| Crystal | Space group | Case | Theory | Result |
|---|---|---|---|---|
| Pr2TiO5 | Pnma | at 600 K | DFT (r2SCAN) | median group velocity of heat-carrying phonons along the direction of highest thermal conductivity 2.6 km s⁻¹; median relaxation time τ of the heat carriers in the direction of maximum thermal conductivity 4.2 ps |
| NiC2O4 | P21/c | at 300 K | r2SCAN+U | median speed of heat-carrying phonons along the lowest-κ direction 2.5 km s⁻¹; median lifetime of heat-carrying phonons along the direction of lowest thermal conductivity 7.5 ps |
| La₂MnAgAs₂O₂ | No. 115 | T = 600 K | DFT (r2SCAN) | median group velocity of heat-carrying phonons along the direction of highest thermal conductivity 1.8 km s⁻¹; median relaxation time τ of the heat carriers in the direction of maximum thermal conductivity 2.2 ps |
| Ba₂SrGa₂As₄ | No. 12 | T = 300 K | r2SCAN+rVV10 | median group velocity of heat-carrying phonons along the direction of highest thermal conductivity 1.3 km s⁻¹; median relaxation time τ of the heat carriers in the direction of maximum thermal conductivity 7.6 ps |
| YTiO₃F | No. 12 | T = 300 K | DFT (r2SCAN) | median group velocity of heat-carrying phonons along the direction of highest thermal conductivity 2.6 km s⁻¹; median relaxation time τ of the heat carriers in the direction of maximum thermal conductivity 3.8 ps |
| YWN₃ | No. 15 | T = 300 K | DFT (r2SCAN) | median speed of heat-carrying phonons along the lowest-κ direction 1.8 km s⁻¹; median lifetime of heat-carrying phonons along the direction of lowest thermal conductivity 18 ps |
| CuCrZrS₄ | No. 8 | T = 300 K | DFT (r2SCAN) | median group velocity of heat-carrying phonons along the direction of highest thermal conductivity 2.3 km s⁻¹; median relaxation time τ of the heat carriers in the direction of maximum thermal conductivity 11 ps |
| SrBOF₃ | No. 14 | T = 600 K | DFT (r2SCAN) | median group velocity of heat-carrying phonons along the direction of highest thermal conductivity 2.1 km s⁻¹; median relaxation time τ of the heat carriers in the direction of maximum thermal conductivity 0.52 ps |
| BaAl2S4 | Cccm | at 300 K | r2SCAN+rVV10 | median group velocity of heat-carrying phonons along the direction of highest thermal conductivity 2.9 km s⁻¹; median relaxation time τ of the heat carriers in the direction of maximum thermal conductivity 5.1 ps |
| MnAuO3 | P21/m | at 300 K | r2SCAN+U | median group velocity of heat-carrying phonons along the direction of highest thermal conductivity 2.3 km s⁻¹; median relaxation time τ of the heat carriers in the direction of maximum thermal conductivity 23 ps |
| GeP | No. 160 | T = 300 K | r2SCAN+rVV10 | median group velocity of heat-carrying phonons along the direction of highest thermal conductivity 2.5 km s⁻¹; median relaxation time τ of the heat carriers in the direction of maximum thermal conductivity 52 ps |
| Cs₂UO₂Se₂ | No. 12 | T = 300 K | r2SCAN+rVV10 | median group velocity of heat-carrying phonons along the direction of highest thermal conductivity 1.1 km s⁻¹; median relaxation time τ of the heat carriers in the direction of maximum thermal conductivity 7.4 ps |